Simulation summary

Formula & Case & Functional & Pd–O distance to the 6 nearest O neighbors [angstrom] & Force constant k of the Pd–O stretch (6 nearest O atoms) [eV/Å²] \\
\hline
c-In$_{2}$O$_{3}$ & Pd-on-In substitution, In position of site symmetry S$_{6}$, defect charge +1 & DFT-HSE06 & 2.02 & 7.8 \\